Calculated properties

| Compound | Space group | Method | Volume [Å³ per atom] |
|---|---|---|---|
| NbW2Mo3C6 | P3m1 | MACE-MPA-0 (machine-learned potential) | 10.5 |